Relaxed structures from a DFT study of these cases:
- Fe on Ga's site with added H near the interface of Si3N4 on the polar faces of GaN
- Fe on Ga's site near the interface of Si3N4 on the polar faces of GaN

They can include metastable forms and reference structures, such as a clean host or a free molecule. Learned potentials proposed many of the starting structures, and made any amorphous part.

A periodic cell (FeGa74H21N146Si50, net moment 3 μB), relaxed in r2SCAN:
292
Lattice="11.4786 0 0 -0.4415 11.4701 0 -0.2932 -0.2245 23.9293" pbc="T T T"
H 7.234 10.305 0.02
N 10.16 1.231 0.444
N 0.032 6.627 0.544
N 9.183 4.403 0.686
N 1.685 0.432 0.838
N 6.992 1.965 0.797
N 3.838 2.712 0.841
N 0.762 3.564 0.837
N 6.131 4.979 0.765
N 2.166 8.855 0.827
N 10.537 9.634 0.779
N 4.301 11.091 0.782
N 3.057 5.773 0.863
N 8.302 7.353 0.924
N 5.261 8.077 0.89
N 7.414 10.404 1.008
Ga 8.737 2.497 1.251
Ga 10.133 7.838 1.343
Ga 9.23 10.971 1.312
Ga 6.527 0.273 1.448
Ga 0.402 1.677 1.36
Ga 5.691 3.17 1.409
Ga 10.95 4.872 1.418
Ga 4.751 6.26 1.413
Ga 1.785 7.028 1.362
Ga 0.84 10.182 1.381
Ga 3.37 0.9 1.456
Ga 2.582 4.083 1.466
Ga 7.845 5.558 1.458
Ga 3.915 9.337 1.49
Ga 6.996 8.614 1.552
N 0.354 1.736 3.339
N 8.795 2.501 3.27
N 10.966 4.827 3.337
N 1.694 7.087 3.347
N 10.105 7.844 3.306
N 9.217 10.936 3.292
N 6.529 0.195 3.4
N 3.469 0.945 3.407
N 5.652 3.257 3.37
N 2.568 3.999 3.408
N 7.873 5.545 3.378
N 4.814 6.314 3.383
N 3.907 9.362 3.409
N 0.814 10.12 3.356
N 6.998 8.611 3.456
Ga 1.678 0.444 3.992
Ga 10.089 1.232 3.992
Ga 7.011 1.993 3.961
Ga 3.899 2.73 4.03
Ga 0.801 3.504 3.999
Ga 9.21 4.264 3.981
Ga 6.1 5.027 4.019
Ga 3.024 5.803 3.981
Ga -0.05 6.598 4.006
Ga 8.347 7.332 4.006
Ga 2.119 8.86 4.019
Ga 10.529 9.647 3.967
Ga 7.453 10.425 4.002
Ga 5.226 8.081 4.055
Ga 4.341 11.155 4.056
N 7.006 1.984 5.932
N 9.214 4.27 5.933
N 3.022 5.799 5.946
N 8.336 7.341 5.946
N 10.526 9.646 5.924
N 1.682 0.446 5.968
N 10.089 1.215 5.958
N 3.899 2.736 5.981
N 0.807 3.502 5.955
N 6.114 5.029 5.961
N -0.062 6.575 5.951
N 5.222 8.092 5.988
N 2.127 8.871 5.969
N 7.448 10.41 5.952
N 4.339 11.156 6
Ga 6.556 0.205 6.6
Ga 3.44 0.959 6.626
Ga 0.375 1.723 6.628
Ga 8.762 2.487 6.587
Ga 5.672 3.24 6.593
Ga 2.575 4.018 6.6
Ga 10.979 4.786 6.587
Ga 7.884 5.551 6.559
Ga 4.783 6.296 6.598
Ga 1.714 7.081 6.59
Ga 10.102 7.872 6.566
Ga 6.999 8.623 6.572
Ga 3.891 9.368 6.614
Ga 0.801 10.138 6.63
Ga 9.209 10.9 6.614
N 8.762 2.491 8.54
N 5.667 3.238 8.544
N 10.994 4.8 8.54
N 7.888 5.573 8.497
N 4.789 6.286 8.545
N 1.726 7.084 8.532
N 10.117 7.928 8.502
N 6.991 8.628 8.516
N 6.536 0.197 8.561
N 3.433 0.96 8.581
N 0.383 1.719 8.601
N 2.575 4.014 8.558
N 3.897 9.354 8.553
N 0.82 10.114 8.61
N 9.187 10.882 8.571
Ga 9.209 4.301 9.126
Ga -0.045 6.616 9.131
Ga 8.337 7.371 9.113
Ga 5.235 8.079 9.142
Ga 10.083 1.206 9.202
Ga 6.993 1.978 9.19
Ga 3.895 2.747 9.218
Ga 0.831 3.512 9.243
Ga 6.133 5.02 9.156
Ga 3.016 5.794 9.2
Ga 2.145 8.848 9.236
Ga 7.428 10.397 9.196
Ga 4.312 11.14 9.18
Ga 1.695 0.429 9.298
Fe 10.539 9.653 9.303
N 9.203 4.351 11.049
N -0.055 6.654 11.049
N 8.361 7.396 11.027
N 10.064 1.256 11.137
N 6.151 4.996 11.106
N 3.01 5.808 11.145
N 5.253 8.052 11.077
N 4.282 11.1 11.116
N 6.996 1.968 11.157
N 3.902 2.767 11.172
N 0.829 3.538 11.238
N 2.155 8.842 11.191
N 7.436 10.404 11.164
N 1.729 0.442 11.276
N 10.581 9.8 11.364
Ga 10.964 4.884 11.648
Ga 6.482 0.162 11.719
Ga 8.777 2.576 11.697
Ga 7.882 5.639 11.71
Ga 4.803 6.257 11.705
Ga 10.108 7.934 11.719
Ga 7.006 8.597 11.703
Ga 5.675 3.229 11.775
Ga 1.682 7.06 11.818
Ga 3.941 9.289 11.757
Ga 3.5 0.975 11.866
Ga 0.352 1.72 11.855
Ga 2.606 4.059 11.924
Ga 9.136 11.017 11.886
Ga 0.942 10.12 12.036
H 3.787 1.135 13.45
H 0.207 1.53 13.392
N 6.105 -0.006 13.549
N 8.948 2.957 13.55
N 10.8 5.208 13.581
N 8.09 5.785 13.627
N 5.017 6.104 13.601
N 10.004 7.827 13.621
N 6.989 8.285 13.591
N 1.408 7.132 13.74
N 4.068 8.682 13.747
N 2.954 4.276 13.799
N 9.025 0.003 13.941
N 5.582 3.139 13.862
H -0.008 4.542 13.998
N 1.586 9.821 13.972
H 6.554 3.386 14.087
Si 9.156 4.58 14.078
Si 8.408 7.427 14.144
H 4.273 9.619 14.13
Si 5.503 7.611 14.195
Si -0.212 6.844 14.262
H 0.447 2.662 14.449
Si 4.561 4.65 14.355
Si 2.393 8.337 14.486
H 9.325 10.973 14.485
Si 5.59 1.328 14.569
Si 6.96 11.179 14.622
Si 8.832 1.721 14.713
N 0.553 3.401 15.15
N 7.251 1.378 15.278
Si 2.177 3.904 15.266
Si 0.9 10.598 15.26
N 1.52 0.806 15.508
N 9.208 4.334 15.745
N 10.674 10.641 15.681
N 3.37 2.735 15.847
N 4.655 0.452 15.904
N 10.096 1.838 15.911
N 5.699 7.646 15.907
N 8.475 7.862 15.853
N 6.592 10.173 15.928
N -0.383 6.791 16.013
N 4.712 4.829 16.087
Si 10.616 3.461 16.171
N 2.809 8.038 16.173
Si -0.104 0.804 16.283
Si 3.022 1.173 16.281
H 9.049 5.122 16.358
N 1.956 5.253 16.397
Si 7.043 8.587 16.442
Si 9.809 7.585 16.898
Si 4.381 7.923 16.904
N 1.293 10.027 16.902
Si 5.273 10.861 16.919
Si 4.541 3.337 16.98
H 6.423 2.054 17.063
Si 3.451 5.39 17.202
Si 0.504 5.751 17.152
Si -0.361 10.196 17.302
N 4.253 9.572 17.534
N 11.075 4.208 17.613
Si 2.515 9.163 17.606
N 5.698 2.355 17.72
H 6.813 6.04 17.838
N 2.597 1.347 17.93
N 10.306 8.913 17.943
N -0.144 0.315 18.006
N 9.4 6.432 18.087
N 4.069 6.693 18.103
N 6.858 0.116 18.174
N 3.499 3.997 18.198
N 7.091 8.763 18.154
H 2.055 0.604 18.344
N 0.608 6.744 18.589
H 8.745 2.134 18.654
Si 7.929 5.986 18.794
Si 2.673 2.727 18.936
Si 7.376 10.356 18.882
N 9.645 2.201 19.123
Si 10.064 3.882 19.051
Si 5.918 1.27 19.152
N 8.357 4.421 19.336
N 2.112 8.844 19.34
Si 10.365 0.681 19.422
Si 10.569 6.507 19.372
N 8.982 10.667 19.507
Si 10.113 9.291 19.647
Si 6.506 8.12 19.72
Si 4.28 6.271 19.827
Si 1.608 7.263 19.944
N 4.98 -0.069 19.954
N 1.298 3.022 19.964
N 3.811 2.298 20.125
N 10.93 4.973 20.076
N 5.431 4.897 20.17
N 7.502 6.856 20.248
N 2.568 5.854 20.274
N 9.903 7.765 20.32
N 4.898 7.919 20.275
N 6.643 9.75 20.319
N 6.402 2.469 20.37
Si 7.117 4.033 20.437
N 2.145 0.314 20.511
Si 1.126 4.648 20.613
N -0.025 9.884 20.602
Si 1.721 10.059 20.587
Si 3.778 0.737 20.797
Si 4.897 3.363 20.758
Si 4.784 9.732 20.806
N 10.991 0.932 21.137
Si 1.132 1.593 21.055
H -0.385 10.697 21.117
Si 8.697 7.367 21.472
H 0.167 8.228 21.525
N 0.707 7.363 21.565
N 3.14 9.871 21.68
Si 7.263 10.09 21.919
N 8.365 0.281 22.148
N 7.365 4.298 22.176
N 0.776 4.825 22.323
N 8.208 8.742 22.322
N 4.518 3.633 22.417
N 9.548 6.022 22.364
N 5.532 10.143 22.407
H 7.564 0.82 22.5
N 4.08 0.935 22.475
Si 9.805 1.256 22.5
N 1.677 2.297 22.539
N 10.122 3.031 22.521
H 5.498 6.118 22.566
Si -0.161 6.233 22.65
Si 8.97 4.392 22.838
Si 5.788 4.72 22.945
Si 3.429 2.402 23.048
Si 0.382 3.348 23.044
Si 4.052 10.823 22.961
H 1.932 8.629 23.734
H 10.172 9.394 23.687
H 7.955 7.281 23.842
H 5.004 7.906 23.8

A periodic cell (FeGa74H21N146Si50, net moment 5 μB), relaxed in r2SCAN:
292
Lattice="11.4786 0 0 -0.4415 11.4701 0 -0.2932 -0.2245 23.9293" pbc="T T T"
H 7.241 10.307 0.021
N 10.161 1.233 0.443
N 0.034 6.63 0.544
N 9.184 4.406 0.686
N 1.687 0.434 0.839
N 6.993 1.968 0.796
N 3.839 2.716 0.839
N 0.763 3.568 0.836
N 6.133 4.982 0.764
N 2.168 8.858 0.829
N 10.539 9.637 0.781
N 4.303 11.093 0.782
N 3.058 5.778 0.863
N 8.304 7.357 0.925
N 5.265 8.08 0.892
N 7.417 10.406 1.01
Ga 8.738 2.501 1.251
Ga 10.135 7.841 1.345
Ga 9.232 10.974 1.314
Ga 6.529 0.276 1.448
Ga 0.404 1.681 1.358
Ga 5.692 3.173 1.408
Ga 10.951 4.876 1.419
Ga 4.753 6.263 1.413
Ga 1.785 7.031 1.363
Ga 0.842 10.184 1.383
Ga 3.373 0.903 1.454
Ga 2.584 4.088 1.464
Ga 7.846 5.562 1.459
Ga 3.917 9.34 1.491
Ga 6.999 8.616 1.556
N 0.357 1.743 3.335
N 8.796 2.506 3.268
N 10.968 4.833 3.338
N 1.694 7.091 3.349
N 10.106 7.848 3.307
N 9.22 10.94 3.294
N 6.533 0.199 3.4
N 3.474 0.95 3.404
N 5.654 3.262 3.368
N 2.571 4.004 3.407
N 7.875 5.55 3.379
N 4.816 6.318 3.383
N 3.91 9.366 3.41
N 0.816 10.125 3.358
N 7.002 8.614 3.46
Ga 1.682 0.452 3.986
Ga 10.092 1.239 3.989
Ga 7.013 1.998 3.96
Ga 3.901 2.736 4.028
Ga 0.804 3.511 3.997
Ga 9.211 4.269 3.982
Ga 6.102 5.031 4.019
Ga 3.025 5.808 3.982
Ga -0.051 6.603 4.012
Ga 8.351 7.337 4.013
Ga 2.122 8.863 4.018
Ga 10.531 9.648 3.971
Ga 7.456 10.429 4.003
Ga 5.229 8.085 4.056
Ga 4.344 11.159 4.055
N 7.008 1.989 5.931
N 9.216 4.276 5.933
N 3.023 5.806 5.947
N 10.528 9.648 5.93
N 1.687 0.459 5.958
N 10.094 1.226 5.952
N 3.902 2.744 5.978
N 0.81 3.511 5.953
N 6.115 5.034 5.961
N -0.064 6.583 5.958
N 8.341 7.345 5.953
N 5.226 8.097 5.99
N 2.13 8.876 5.967
N 7.453 10.415 5.955
N 4.343 11.161 5.999
Ga 6.56 0.21 6.599
Ga 3.445 0.966 6.622
Ga 0.38 1.733 6.623
Ga 8.764 2.494 6.586
Ga 5.674 3.245 6.592
Ga 2.577 4.025 6.599
Ga 10.981 4.79 6.59
Ga 7.885 5.554 6.563
Ga 4.785 6.301 6.599
Ga 1.713 7.087 6.592
Ga 10.103 7.876 6.593
Ga 7.004 8.627 6.574
Ga 3.894 9.373 6.612
Ga 0.809 10.152 6.615
Ga 9.215 10.914 6.603
N 8.761 2.5 8.539
N 5.668 3.238 8.543
N 10.995 4.79 8.542
N 7.879 5.566 8.499
N 4.789 6.291 8.546
N 1.719 7.091 8.534
N 10.108 7.894 8.538
N 6.998 8.629 8.518
N 6.547 0.196 8.561
N 3.445 0.97 8.578
N 0.391 1.73 8.597
N 2.579 4.021 8.558
N 3.893 9.358 8.552
N 0.823 10.151 8.584
N 9.211 10.917 8.561
Ga 9.207 4.304 9.128
Ga -0.052 6.602 9.137
Ga 8.335 7.355 9.119
Ga 5.236 8.084 9.141
Ga 10.089 1.23 9.198
Ga 6.995 1.981 9.188
Ga 3.899 2.753 9.217
Ga 0.835 3.516 9.242
Ga 6.129 5.019 9.157
Ga 3.015 5.803 9.199
Ga 2.135 8.86 9.225
Ga 7.444 10.399 9.189
Ga 4.317 11.143 9.176
Ga 1.706 0.445 9.288
Fe 10.544 9.677 9.304
N 8.349 7.382 11.035
N 10.065 1.248 11.137
N 9.2 4.345 11.052
N 6.144 4.989 11.108
N 3.007 5.806 11.145
N -0.058 6.64 11.057
N 5.249 8.051 11.077
N 4.28 11.097 11.113
N 6.995 1.964 11.157
N 3.899 2.762 11.172
N 0.83 3.531 11.24
N 2.147 8.839 11.182
N 7.434 10.399 11.158
N 1.723 0.434 11.27
N 10.562 9.761 11.35
Ga 6.479 0.158 11.715
Ga 8.775 2.569 11.698
Ga 10.962 4.872 11.653
Ga 7.874 5.628 11.716
Ga 4.799 6.255 11.705
Ga 10.096 7.906 11.733
Ga 7.002 8.591 11.703
Ga 5.671 3.222 11.776
Ga 1.677 7.056 11.817
Ga 3.935 9.286 11.751
Ga 3.496 0.97 11.863
Ga 0.352 1.715 11.854
Ga 2.605 4.056 11.925
Ga 9.129 11.008 11.882
Ga 0.934 10.111 12.025
H 3.782 1.127 13.447
H 0.206 1.521 13.39
N 6.104 -0.011 13.546
N 8.947 2.95 13.551
N 10.796 5.2 13.586
N 8.083 5.776 13.633
N 5.014 6.101 13.601
N 9.999 7.817 13.631
N 6.986 8.281 13.593
N 1.404 7.127 13.74
N 4.062 8.679 13.744
N 2.952 4.273 13.799
N 9.026 -0.007 13.937
N 5.58 3.134 13.863
H -0.012 4.534 14.003
N 1.576 9.815 13.966
H 6.552 3.381 14.088
Si 9.152 4.572 14.082
Si 8.403 7.418 14.149
H 4.267 9.617 14.125
Si 5.498 7.608 14.195
Si -0.215 6.835 14.266
Si 4.558 4.647 14.355
H 0.447 2.656 14.452
Si 2.388 8.333 14.484
H 9.324 10.965 14.484
Si 5.591 1.323 14.569
Si 6.959 11.171 14.619
Si 8.833 1.713 14.712
N 0.552 3.396 15.152
N 7.252 1.37 15.276
Si 2.176 3.901 15.267
Si 0.897 10.594 15.257
N 1.52 0.802 15.507
N 9.205 4.325 15.749
N 10.671 10.639 15.68
N 3.369 2.732 15.847
N 4.655 0.45 15.903
N 10.095 1.832 15.91
N 5.696 7.644 15.907
N 8.471 7.855 15.857
N 6.591 10.168 15.928
N -0.385 6.785 16.016
N 4.712 4.826 16.087
Si 10.614 3.456 16.174
N 2.806 8.036 16.172
Si -0.104 0.8 16.283
Si 3.021 1.17 16.28
H 9.045 5.114 16.362
N 1.955 5.25 16.398
Si 7.04 8.583 16.443
Si 9.807 7.58 16.899
Si 4.378 7.921 16.903
N 1.291 10.024 16.899
Si 5.272 10.858 16.919
Si 4.54 3.334 16.98
H 6.423 2.052 17.062
Si 3.45 5.387 17.202
Si 0.503 5.747 17.154
Si -0.362 10.193 17.301
N 4.251 9.571 17.533
N 11.075 4.204 17.615
Si 2.513 9.162 17.605
N 5.697 2.353 17.719
H 6.813 6.04 17.839
N 2.595 1.345 17.929
N 10.305 8.91 17.943
N -0.144 0.312 18.005
N 9.399 6.43 18.09
N 4.067 6.691 18.102
N 6.857 0.114 18.173
N 3.499 3.995 18.198
N 7.089 8.76 18.155
H 2.05 0.604 18.342
N 0.608 6.742 18.59
H 8.745 2.132 18.653
Si 7.928 5.985 18.796
Si 2.672 2.725 18.936
Si 7.375 10.354 18.882
N 9.644 2.199 19.123
Si 10.063 3.88 19.053
Si 5.918 1.268 19.151
N 8.357 4.419 19.337
N 2.11 8.844 19.339
Si 10.364 0.679 19.421
Si 10.569 6.506 19.374
N 8.981 10.665 19.507
Si 10.113 9.29 19.647
Si 6.505 8.119 19.722
Si 4.28 6.27 19.826
Si 1.608 7.262 19.944
N 4.979 -0.07 19.953
N 1.298 3.021 19.964
N 3.811 2.296 20.125
N 10.93 4.971 20.078
N 5.43 4.896 20.169
N 7.501 6.855 20.25
N 2.568 5.853 20.274
N 9.902 7.764 20.32
N 4.897 7.917 20.275
N 6.642 9.748 20.32
N 6.402 2.467 20.369
Si 7.117 4.031 20.438
N 2.144 0.314 20.51
Si 1.126 4.647 20.614
N -0.025 9.883 20.601
Si 1.72 10.058 20.586
Si 3.778 0.735 20.798
Si 4.897 3.362 20.757
Si 4.783 9.732 20.806
N 10.99 0.931 21.137
Si 1.132 1.593 21.056
H -0.385 10.697 21.117
Si 8.697 7.367 21.473
H 0.168 8.228 21.524
N 0.708 7.364 21.565
N 3.14 9.872 21.679
Si 7.263 10.091 21.919
N 8.365 0.282 22.148
N 7.366 4.297 22.176
N 0.776 4.826 22.323
N 8.208 8.742 22.323
N 4.519 3.634 22.415
N 9.549 6.023 22.365
N 5.532 10.143 22.407
H 7.565 0.821 22.5
N 4.08 0.936 22.475
Si 9.805 1.256 22.501
N 1.677 2.297 22.539
N 10.123 3.031 22.521
H 5.499 6.118 22.563
Si -0.16 6.235 22.651
Si 8.971 4.393 22.839
Si 5.789 4.721 22.944
Si 3.43 2.403 23.047
Si 0.382 3.349 23.044
Si 4.053 10.824 22.961
H 1.933 8.632 23.736
H 10.174 9.397 23.689
H 7.956 7.285 23.844
H 5.009 7.91 23.801

A periodic cell (FeGa74H21N146Si50, charge -2, net moment 1 μB), relaxed in r2SCAN:
292
Lattice="11.4786 0 0 -0.4415 11.4701 0 -0.2932 -0.2245 23.9293" pbc="T T T"
H 7.242 10.305 0.014
N 10.165 1.227 0.429
N 0.038 6.631 0.53
N 9.182 4.405 0.675
N 1.688 0.43 0.822
N 6.99 1.964 0.778
N 3.836 2.713 0.834
N 0.762 3.565 0.829
N 6.133 4.977 0.76
N 3.06 5.774 0.846
N 2.168 8.856 0.823
N 10.54 9.634 0.774
N 4.301 11.089 0.775
N 8.303 7.356 0.916
N 5.262 8.076 0.883
N 7.416 10.404 1.002
Ga 8.735 2.493 1.258
Ga 10.137 7.839 1.348
Ga 9.234 10.972 1.32
Ga 0.403 1.673 1.359
Ga 5.693 3.166 1.413
Ga 10.948 4.873 1.42
Ga 4.751 6.26 1.417
Ga 1.787 7.028 1.363
Ga 0.841 10.183 1.386
Ga 6.531 0.276 1.451
Ga 3.368 0.899 1.459
Ga 2.582 4.088 1.466
Ga 7.849 5.561 1.46
Ga 3.916 9.337 1.492
Ga 6.997 8.614 1.554
N 0.357 1.739 3.33
N 8.792 2.506 3.267
N 10.967 4.828 3.335
N 1.696 7.089 3.34
N 10.107 7.847 3.303
N 9.219 10.938 3.291
N 6.53 0.199 3.397
N 3.472 0.948 3.403
N 5.653 3.259 3.367
N 2.569 4.003 3.404
N 7.874 5.55 3.374
N 4.814 6.316 3.381
N 3.91 9.365 3.406
N 0.816 10.124 3.352
N 6.998 8.614 3.452
Ga 1.679 0.447 3.999
Ga 10.09 1.237 3.995
Ga 7.013 1.996 3.973
Ga 3.899 2.734 4.034
Ga 0.801 3.506 4.004
Ga 9.21 4.268 3.989
Ga 6.103 5.03 4.025
Ga 3.023 5.807 3.991
Ga -0.05 6.6 4.011
Ga 8.351 7.338 4.014
Ga 2.12 8.862 4.024
Ga 10.531 9.649 3.984
Ga 7.457 10.428 4.01
Ga 5.229 8.084 4.061
Ga 4.343 11.157 4.061
N 7.007 1.988 5.938
N 9.216 4.278 5.937
N -0.057 6.578 5.948
N 8.337 7.344 5.944
N 10.531 9.649 5.931
N 1.688 0.457 5.962
N 10.094 1.225 5.951
N 3.904 2.744 5.981
N 0.812 3.508 5.957
N 6.115 5.033 5.963
N 3.024 5.804 5.95
N 5.226 8.096 5.991
N 2.133 8.873 5.963
N 7.448 10.413 5.951
N 4.341 11.16 6.002
Ga 6.561 0.206 6.609
Ga 3.442 0.965 6.632
Ga 0.378 1.726 6.633
Ga 8.768 2.492 6.594
Ga 5.675 3.245 6.601
Ga 2.577 4.024 6.607
Ga 10.984 4.793 6.597
Ga 7.888 5.559 6.571
Ga 4.785 6.303 6.605
Ga 1.711 7.089 6.598
Ga 10.104 7.875 6.6
Ga 7.007 8.627 6.58
Ga 3.891 9.37 6.621
Ga 9.215 10.908 6.63
Ga 0.808 10.147 6.652
N 8.76 2.512 8.545
N 7.877 5.571 8.507
N 1.724 7.093 8.539
N 10.104 7.867 8.509
N 6.999 8.631 8.522
N 6.536 0.201 8.569
N 3.449 0.982 8.588
N 0.392 1.729 8.607
N 5.669 3.245 8.553
N 2.581 4.025 8.567
N 11.001 4.79 8.55
N 4.79 6.295 8.553
N 3.905 9.357 8.56
N 0.866 10.158 8.591
N 9.178 10.938 8.556
Ga 9.209 4.311 9.126
Ga -0.062 6.625 9.129
Ga 8.359 7.372 9.113
Ga 5.245 8.089 9.143
Ga 10.083 1.211 9.193
Ga 6.999 1.982 9.188
Ga 3.902 2.758 9.219
Ga 0.833 3.513 9.243
Ga 6.134 5.027 9.157
Ga 3.012 5.809 9.2
Ga 2.127 8.873 9.227
Ga 7.459 10.406 9.183
Ga 4.315 11.146 9.174
Ga 1.703 0.428 9.29
Fe 10.545 9.669 9.338
N 8.361 7.395 11.04
N 10.07 1.259 11.141
N 9.203 4.352 11.057
N 6.152 5.003 11.111
N -0.055 6.654 11.061
N 5.256 8.058 11.086
N 4.286 11.105 11.12
N 6.999 1.969 11.165
N 3.909 2.775 11.186
N 0.832 3.541 11.246
N 3.011 5.814 11.152
N 2.154 8.848 11.196
N 7.444 10.403 11.161
N 1.742 0.453 11.302
N 10.583 9.791 11.445
Ga 10.966 4.888 11.642
Ga 6.496 0.155 11.711
Ga 8.782 2.572 11.696
Ga 7.885 5.643 11.708
Ga 4.804 6.264 11.702
Ga 10.11 7.947 11.729
Ga 7.014 8.601 11.702
Ga 3.937 9.291 11.75
Ga 3.516 0.983 11.843
Ga 5.686 3.239 11.777
Ga 1.677 7.069 11.813
Ga 0.353 1.724 11.855
Ga 2.603 4.066 11.92
Ga 9.155 11.004 11.864
Ga 0.927 10.121 12.03
H 0.193 1.556 13.398
N 6.097 -0.049 13.539
H 3.949 1.191 13.486
N 8.939 2.954 13.557
N 10.797 5.198 13.588
N 8.079 5.775 13.636
N 5.008 6.106 13.604
N 10 7.806 13.64
N 6.989 8.279 13.599
N 1.407 7.129 13.749
N 2.95 4.27 13.803
N 4.068 8.674 13.757
N 5.581 3.158 13.853
N 9.002 0.014 13.962
H -0.012 4.53 13.993
N 1.605 9.819 13.989
H 6.549 3.386 14.1
Si 9.149 4.573 14.077
Si 8.406 7.416 14.146
H 4.273 9.616 14.126
Si 5.501 7.609 14.194
Si 4.561 4.647 14.345
Si -0.215 6.834 14.263
H 0.438 2.659 14.445
Si 5.507 1.299 14.506
Si 2.395 8.334 14.488
H 9.305 10.976 14.482
Si 6.94 11.186 14.626
Si 8.799 1.715 14.715
N 0.55 3.387 15.16
N 7.202 1.381 15.258
Si 2.174 3.894 15.265
Si 0.902 10.59 15.263
N 1.51 0.801 15.507
N 9.203 4.332 15.749
N 10.673 10.63 15.683
N 3.364 2.721 15.847
N 4.628 0.423 15.905
N 10.075 1.832 15.916
N 5.697 7.638 15.911
N 8.471 7.856 15.861
N 6.581 10.169 15.931
N -0.382 6.783 16.02
N 4.709 4.819 16.083
Si 10.606 3.452 16.169
N 2.806 8.03 16.184
Si -0.119 0.797 16.27
Si 3.011 1.159 16.283
H 9.057 5.128 16.355
N 1.954 5.241 16.402
Si 7.039 8.585 16.438
Si 9.809 7.581 16.896
Si 4.38 7.916 16.906
N 1.295 10.031 16.914
Si 5.26 10.853 16.913
H 6.397 2.022 17.028
Si 4.539 3.325 16.969
Si 3.453 5.38 17.199
Si 0.501 5.743 17.151
Si -0.36 10.196 17.304
N 4.253 9.561 17.544
N 11.07 4.201 17.611
Si 2.515 9.156 17.606
N 5.693 2.339 17.705
H 6.815 6.039 17.832
N 2.585 1.343 17.93
N 10.309 8.909 17.944
N -0.151 0.314 18
N 9.4 6.432 18.089
N 4.072 6.682 18.103
N 6.857 0.111 18.17
N 3.503 3.988 18.194
N 7.09 8.758 18.153
H 2.032 0.607 18.342
H 8.748 2.131 18.623
N 0.609 6.736 18.59
Si 7.929 5.986 18.791
Si 2.671 2.723 18.932
Si 7.373 10.351 18.878
Si 10.06 3.878 19.047
Si 5.918 1.266 19.14
N 9.635 2.198 19.117
N 8.353 4.419 19.329
N 2.11 8.837 19.34
Si 10.361 0.681 19.416
Si 10.57 6.504 19.373
N 8.979 10.664 19.502
Si 10.111 9.289 19.645
Si 6.504 8.118 19.718
Si 4.28 6.266 19.824
N 4.977 -0.069 19.945
Si 1.609 7.256 19.942
N 1.295 3.021 19.955
N 3.807 2.295 20.122
N 10.926 4.967 20.072
N 5.43 4.892 20.161
N 7.5 6.853 20.244
N 2.569 5.849 20.27
N 9.901 7.764 20.317
N 4.897 7.913 20.273
N 6.639 9.748 20.314
N 6.398 2.467 20.357
Si 7.116 4.03 20.433
N 2.144 0.31 20.506
Si 1.122 4.642 20.611
N -0.027 9.882 20.598
Si 1.72 10.055 20.583
Si 3.776 0.734 20.794
Si 4.895 3.36 20.752
Si 4.782 9.733 20.801
Si 1.129 1.591 21.047
N 10.99 0.931 21.12
H -0.384 10.701 21.108
Si 8.697 7.364 21.47
H 0.17 8.223 21.517
N 0.709 7.358 21.554
N 3.14 9.871 21.673
Si 7.26 10.093 21.915
N 8.363 0.281 22.138
N 7.365 4.294 22.167
N 0.773 4.822 22.315
N 8.204 8.742 22.309
N 4.519 3.63 22.408
N 9.548 6.019 22.354
N 5.529 10.145 22.398
H 7.57 0.816 22.516
N 4.079 0.934 22.468
Si 9.811 1.247 22.505
N 1.677 2.298 22.526
N 10.123 3.028 22.508
H 5.498 6.107 22.555
Si -0.16 6.233 22.652
Si 8.97 4.388 22.835
Si 5.789 4.712 22.946
Si 3.428 2.4 23.046
Si 0.379 3.345 23.041
Si 4.051 10.824 22.962
H 1.933 8.632 23.73
H 10.18 9.399 23.681
H 7.954 7.282 23.835
H 5.004 7.903 23.793
